First-principles data

metal-insulator-metal stack (amorphous Al<sub>2</sub>O<sub>3</sub>, W(110) electrodes, O excess of 6.2 atoms/nm²), Al atom (bonded to 4 O at 1.75 to 1.88 Å and 1 H at 1.80 Å; bonded to the added H; 2.8 Å into the amorphous Al2O3 from the electrode's outer plane) at H on O's site (1.5 Å into the amorphous Al2O3 from the electrode's outer plane) in a stack by r2SCAN ΔSCF (remark: atoms' shifts narrowly missed their lab check; one small model of the interface; the stack has a lower, rebuilt form; includes a wider rearrangement of the stack; atoms move off their sites; the oxide's binding energies are probably too high) → Al 2p BE (vs. E<sub>F</sub>, calibrated to one measured line) 74.73 eV
sapphire (Al<sub>2</sub>O<sub>3</sub>), Zr–Zr complex (Zr<sub>Al</sub>–Zr<sub>Al</sub>), charge 0, atom: O with 2 Al at 1.83 Å and 2 Zr at 2.17 Å, 2.2 Å from the defect by PBEsol ΔSCF on r2SCAN geometries (remark: such values missed their lab check; the ground state's spin is unsure) → binding-energy shift of the O 1s photoemission peak from its position in the defect-free material -0.38 eV
HfO<sub>2</sub>(-111) (monoclinic, fluorinated surface, 18.3 F/nm²), reaction Hf(HCOO)2* + 2 F* → Hf vacancy + HfF2(HCOO)2(g) at a top Hf atom (originally bonded to 6 F; already out on the surface, 6.3 Å from its lattice site), 1.31 nm² supercell with the surface rebuilt by r2SCAN+rVV10 (remark: not checked against measurements; includes a rearrangement of the surface; the surface has many rebuilt forms, and lower ones may exist; the surface is metastable, as it has a lower form) → E<sub>des</sub>(etch product) 3.76 eV
reaction of Ti(CH<sub>3</sub>O)<sub>2</sub>Br<sub>2</sub> with CH<sub>3</sub>OH to form Ti(CH<sub>3</sub>O)<sub>3</sub>Br and HBr in the gas phase by transition-state theory with Eckart tunneling on ωB97M-V//ωB97X-D3(BJ) (remark: this method missed its lab check on rates) → log₁₀[k<sub>∞</sub>(100 °C)/(cm³ molec⁻¹ s⁻¹)] -15.6, log₁₀[k<sub>∞</sub>(200 °C)/(cm³ molec⁻¹ s⁻¹)] -15.4, log₁₀[k<sub>∞</sub>(300 °C)/(cm³ molec⁻¹ s⁻¹)] -15.3, log₁₀[k<sub>∞</sub>(400 °C)/(cm³ molec⁻¹ s⁻¹)] -15.2
substitutional N on an O site near the amorphous Al<sub>2</sub>O<sub>3</sub>/amorphous InGaZn<sub>4</sub>O<sub>7</sub> interface, interface 1, depth 2.3 Å into a-Al<sub>2</sub>O<sub>3</sub>, 4 aluminum neighbors by HSE06 hybrid DFT (remark: one site in one model; the glass itself may hold the carrier; includes a wider rearrangement of the stack; not converged with the cell's size; this method missed its lab check) → thermodynamic charge-state transition energy (+5/+4) measured from the valence band top of amorphous InGaZn<sub>4</sub>O<sub>7</sub> 0.43 eV, depth of the (+5/+4) defect level below the conduction band edge of amorphous InGaZn<sub>4</sub>O<sub>7</sub> 2.04 eV, thermodynamic charge-state transition energy (+5/+4) measured from the valence band top of amorphous Al<sub>2</sub>O<sub>3</sub> 0.41 eV, depth of the (+5/+4) defect level below the conduction band edge of amorphous Al<sub>2</sub>O<sub>3</sub> 5.03 eV
rearranged form of fluorinated rutile TiO2(110), with terminal F and bridging F, recoil ejection of F from the surface, fluorine at the very top of the slab, attached through 1 F–Ti bond, recoiling perpendicularly outward, 0 K, 1.15 nm² cell by r2SCAN molecular dynamics (remark: not checked against measurements) → threshold recoil energy E<sub>th</sub> 6.37 eV, recoil threshold in units of the frozen-atom removal energy 1.11
m-HfO<sub>2</sub>, H–Y complex (H<sub>i</sub>–Y<sub>Hf</sub>), charge -1, spin 1/2, about C1 symmetry, nucleus: Hf with 7 O at 2.05 to 2.23 Å, 3.34 Å from the atom with the most spin by DD-PBE0 on HSE06 geometries (remark: hardly checked against measurements for such a metal; this charge is never the stable one; the orbital term is left out, and may be large; the isotropic part lacks core polarization) → Hf-177 isotropic HFCC 17.4 MHz, ¹⁷⁷Hf anisotropic hyperfine parameter b (A∥ = a + 2b) -0.89 MHz
Re_2/Si(100)-p(2×2), clean, asymmetric dimers, putative global minimum, including any reaction with the surface by r2SCAN+rVV10 (remark: an atom lies within the surface; the lowest form lies wholly beneath the top layer; it reacts with the surface, and a lower structure may well be missing) → closest Re···Re contact within the cluster 3.14 Å, min. distance to a surface silicon atom 2.37 Å, net spin magnetization of the cluster by Hirshfeld partitioning 0.5 μ_B, cluster–substrate binding energy excluding the relaxation of the detached cluster (positive = bound) 12.74 eV
reaction Rh(CH2CHCHCH2)(Cp)* + O* → Rh(Cp)* + CH2CHCH(CH2)O* on Rh(100) by harmonic transition-state theory on optB88-vdW//rev-vdW-DF2 (remark: the same calculation in rev-vdW-DF2 missed its lab check on barriers; an adsorbate's ring lies on the surface, and has nearly left its metal; the saddle is only one stage's, and another may be higher; a lower path, on which other bonds change too, may exist; DFT didn't follow the whole path) → log10 of the forward rate constant in s⁻¹ at 200 °C, per site at unit coverages -14.5, log10 of the forward rate constant in s⁻¹ at 300 °C, per site at unit coverages -10.0, log10 of the forward rate constant in s⁻¹ at 400 °C, per site at unit coverages -6.8
gas-phase reaction HfCpCl3 → HfCl3 + Cp by a collision-limit estimate on ωB97M(2)//PBE0-D3(BJ) with Lindemann falloff (remark: not checked against measurements) → upper bound on the rate constant as log10(k/s⁻¹), 300 °C, 100 Pa N<sub>2</sub> -21.8
single Ga_ad on clean NiSi(010) (standard Pnma setting, b shorter than a and c) by RPBE (remark: the same calculation in r2SCAN+rVV10 missed its lab check on barriers; probably depends on the cell's size; the thin slab distorts; the surface is metastable, as it has a lower form) → adatom migration barrier for hopping in the most favourable direction 0.499 eV, E<sub>d</sub> (hopping, second easiest direction) 0.817 eV
unpassivated, adsorbate-free Ge(001) surface, 2×1, reaction Si2H6(g) → Si2H5* + H* (dissociative adsorption) at neighbouring atoms of two dimers in one row (bare Ge and bare Ge), 2.56 nm² surface cell by HSE06-D3(BJ)//r2SCAN+rVV10 (remark: not checked against measurements) → E<sub>ads</sub> before reaction (negative = bound) -0.73 eV, E(product) − E(separated reactants) -1.61 eV
wurtzite Zn0.67Mg0.33O with Na on 8.33% of the cation sites and compensating vacancies on 4.17% of the O sites, stress-free, one quasi-random Zn28Mg16Na4O46 cell by HSE06 hybrid DFT (remark: not checked against measurements) → static dielectric tensor component ε<sub>11</sub> = ε<sub>22</sub> at constant strain (3 ∥ c) 6.97, low-frequency dielectric constant for E ∥ c, clamped cell 7.86
adsorbate-free Ge(001)-(2×1) strained biaxially by −3.0% in the surface plane, neutral N atom on Ge's site, 1.20 nm² surface cell by r2SCAN+rVV10 (remark: this method missed its lab check; includes a rearrangement of the surface; may include the trapping of the dopant's carrier) → E<sub>seg</sub>, 9th → 2nd layer (negative if favorable) -1.21 eV, E<sub>seg</sub>, 9th → 3rd layer, under a dimer row (negative if favorable) -1.25 eV
SiH<sub>3</sub>N(CH<sub>3</sub>)<sub>2</sub>* dissociation into SiH<sub>2</sub>N(CH<sub>3</sub>)<sub>2</sub>* and H* on Si-terminated TaSi<sub>2</sub>(10-12) with 7.9 preadsorbed Cl atoms per nm², surface cell area 1.53 nm² by harmonic transition-state theory on rev-vdW-DF2 (remark: this method missed its lab check on clean surfaces' barriers; the layer has a lower arrangement that the search missed; the surface itself rearranges; the layer rearranges into a higher form than its reference, and a lower one may exist; may include a further rebuilding of the surface; any barrier to entering the layer is left out; may be too fast, as any rise to the separated fragments isn't counted) → log₁₀ of the reaction probability per gas-surface collision at 300 °C, without blocking by the layer -2.0
amorphous In-Ga-Zn oxide (In:Ga:Zn = 5:1:3), O atom (bonded to 2 In, 1 Ga and 1 Zn; 3.07 Å from the defect) at an O vacancy with one H 2.5 Å away (charge -1; as H on metal; the missing O was bonded to 2 In, 1 Ga and 1 Zn; the metals nearest to the vacant site are In at 1.8 Å, In at 1.9 Å, In at 2.7 Å, In at 3.3 Å and Ga at 3.6 Å) by HSE06 on r2SCAN geometries (remark: such values missed their lab check; a learned potential made the glass; it may ionize in a larger cell; metals trap two of the electrons, and in HSE06 such forms are almost never as stable as charge +1) → ¹⁷O quadrupole coupling C_Q (eQV_zz/h) -3.68 MHz
a Ge vacancy near the interface of GeO2 on Ge(001), 3.5 Å into the Ge from interface 1, at a site bonded to 4 Ge by HISS (remark: one site in one model; one charge is only metastable; a nearby site is lower; a lower state of another sort isn't counted; not converged with the cell's size; the same calculation in HSE06 missed its lab check) → defect level (+1/0) above E<sub>V</sub> of germanium -0.09 eV, defect level (0/-1) above E<sub>V</sub> of germanium -0.02 eV
SiI<sub>3</sub>CH<sub>3</sub> adsorbate on a Si/Ti-terminated (131) slab of C54-type TiSi<sub>2</sub> (bulk axes a < b < c) by optB88-vdW//rev-vdW-DF2 (remark: the same calculation in rev-vdW-DF2 missed its lab check on binding energies; an adsorbate has partly split; some starts fell apart, so it may be short-lived) → harmonic-oscillator adsorption free energy at 10 Pa, 200 °C -1.44 eV, harmonic-oscillator adsorption free energy at 10 Pa, 300 °C -1.18 eV, harmonic-oscillator adsorption free energy at 10 Pa, 400 °C -0.93 eV
Sb-doped Zn<sub>2</sub>SnO<sub>4</sub> (P<sub>4122</sub>) with 3.12% of the Zn sites substituted (7.7×10²⁰ cm⁻³), neutral dopant in a periodic supercell, site coordinated by 4 O, undoped r2SCAN lattice parameters, site symmetry 2, without SOC by LAK on r2SCAN geometries (remark: not checked against measurements; one dopant per cell can't show mixed charge states) → number of free electrons per dopant atom 1
AlAs [F-43m, No. 216], uniaxial deformation normal to the (110) planes, Poisson effect suppressed by r2SCAN meta-GGA → ΔV/V<sub>0</sub> at 1.2% tensile strain 1.2 %, ΔV/V<sub>0</sub> at 3% tensile strain 3.0 %, ΔV/V<sub>0</sub> at 6% tensile strain 6.0 %, ΔV/V<sub>0</sub> at 9% tensile strain 9.0 %, ΔV/V<sub>0</sub> at 12% tensile strain 12.0 %, ΔV/V<sub>0</sub> at 15% tensile strain 15.0 %
the second intermediate in the aqueous cleavage of the Al-Sb bond of Al(OH)2(H2O)-SbH2 (a cluster model of AlSb) by HF, 3 further explicit waters, etchant at 1 mol/L, a path on which the metal first binds the new group; at this point: with the bond broken and a new group other than water on the metal by B3LYP-D4/C-PCM → ∠(new ligand–central atom–leaving group) 121 degrees
hexafluoroacetylacetone (enol) adsorbed on GaN(0001), with NH2 on three in four of the top Ga atoms and NH3 on the rest, coverage 0.95 per nm², reacted: split into C5HO2F6 (unbound) and H (on N), 1 O-H bond opened by ωB97M-V//r2SCAN+rVV10 (remark: not checked against measurements; the slab has an unscreened polarization field; other products may be lower) → energy of reactive adsorption from the gas phase, negative for exothermic adsorption -1.30 eV
interstitial O<sub>2</sub> molecule in a-InGaZnO of composition In:Ga:Zn = 2:1:3, void-adjacent sites (mean), Fermi energy at the CB minimum, w.r.t. O<sub>2</sub> gas by r2SCAN meta-GGA (remark: a learned potential made the glass; not checked against measurements, and a related check on crystals missed; without dispersion) → charged-state formation energy (q = 0) 0.99 eV, charged-state formation energy (q = -1) 0.60 eV
wurtzite AlN [P6<sub>3</sub>mc, No. 186], K replacing Al (K<sub>Al</sub>), charge +1, spin 3/2, about C3v symmetry, nucleus: K with 5 N at 2.33 to 2.92 Å, part of the defect, 2.33 Å from the atom with the most spin by HSE06 hybrid DFT (remark: a state with opposed spins is lower; the ground state is unsure; the isotropic part lacks core polarization) → smallest-magnitude principal value of the ³⁹K hyperfine tensor 18.1 MHz, potassium-39 hyperfine principal value, middle by magnitude 23.2 MHz, ³⁹K hyperfine coupling, principal component largest in absolute value 23.2 MHz
elementary step Al(CH<sub>3</sub>O)I<sub>2</sub>* → AlI<sub>2</sub>* + CH<sub>3</sub>O* on the Al-terminated D0₂₃-ZrAl<sub>3</sub>(110) slab by r2SCAN+rVV10//rev-vdW-DF2 (remark: this method puts whole depositions too far uphill) → ΔE<sub>r</sub> (each adsorbed species calculated separately) 0.27 eV
α-quartz SiO<sub>2</sub> [P3<sub>2</sub>21, No. 154], vacancy–Hf complex (V<sub>O</sub>–Hf<sub>Si</sub>), charge +2, atom: O with 1 Si at 1.61 Å and 1 Hf at 1.94 Å, 1.9 Å from the defect by r2SCAN ΔSCF (remark: such values missed their lab check; an unsure alignment) → binding-energy shift of the O 1s photoemission peak from its position in the defect-free material 0.41 eV, initial-state O 1s binding-energy shift with respect to the pristine crystal 1.05 eV
single Ag adatom at a close-packed step on vicinal Al(100) by transition-state theory on PBEsol with r2SCAN+rVV10's prefactor (remark: the same calculation in r2SCAN+rVV10 missed its lab check on barriers) → hop-over (roll-over) step-descent rate per path at 25 °C 0.62 s⁻¹, hop-over (roll-over) step-descent rate per path at 100 °C 220 s⁻¹, hop-over (roll-over) step-descent rate per path at 250 °C 180000 s⁻¹, hop-over (roll-over) step-descent rate per path at 400 °C 7.3e+06 s⁻¹
bare GaSb(110), etch step CH3F(g) → CH3 (on 1 Sb) + F (on 1 Ga) (CH3F breaking its C-F bond), 1.58 nm² cell by r2SCAN+rVV10 (remark: not checked against measurements) → activation energy from the adsorbed state 0.58 eV, TS energy relative to isolated reactants 0.18 eV, reverse barrier height 1.57 eV, E<sub>a</sub>,overall (largest value of later-state energy minus earlier-state energy) 0.58 eV
t-phase (P42/nmc) ZrO<sub>2</sub> with La and Sc dopants on 6.25% and 6.25% of the cation sites and compensating vacancies on 3.12% of the O sublattice, relaxed lattice parameters and positions (zero stress), one Zr<sub>28</sub>La<sub>2</sub>Sc<sub>2</sub>O<sub>62</sub> SQS, no configurational averaging by r2SCAN meta-GGA (remark: the same calculation in r2SCAN+rVV10 missed its lab check; the tetragonal cell is distorted, and is tetragonal only on average; the cell is held, and may deform if free; functionals disagree widely) → mean static k value at fixed strain 74.2, smallest principal value of ε<sub>r</sub>^S (static) 26.9, intermediate principal clamped static permittivity ε^S 47.7, highest principal static relative permittivity at constant strain 147.9
hydroxylated hexagonal La2O3(0001), with 10.0 OH per nm², surface O atom (bonded to H and 2 La, and to Si of the adsorbate; donating an H bond to O; 0.2 Å above the adsorbate-free surface's top heavy atom) beside the adsorbed product of the step O-H* + Si2Cl6 → O-Si(SiCl3)Cl2* + HCl (SiCl3 = trichlorosilyl), coverage 0.83 per nm² by r2SCAN ΔSCF on r2SCAN+rVV10 geometries (remark: its lab check passed, but had no case like this; one of several forms of this termination; the surface is metastable, as it has a lower form; the substrate's O line converged slowly; the product may have lower forms) → initial-state component of the O 1s binding energy shift with respect to the substrate line 2.02 eV
Ni<sub>2</sub>Al<sub>3</sub> [P-3m1, No. 164], Fe replacing Ni (Fe<sub>Ni</sub>) by optB86b-vdW on r2SCAN geometries (remark: not checked against measurements) → heat of solution of iron (references: bulk Fe and bulk Ni) 1.08 eV
MoSi2 [I4/mmm], Rh migration by the vacancy mechanism, on Mo's site, paired with a vacancy of Mo by PBEsol on r2SCAN geometries (remark: not checked against measurements; an upper bound; activation energies built on it missed their lab check) → migration energy in the (001) plane 5.99 eV, upper limit on the migration energy for diffusion in all three dimensions 7.34 eV, peak energy of the highest impurity–vacancy exchange step, measured from the most strongly bound impurity–vacancy pair 3.87 eV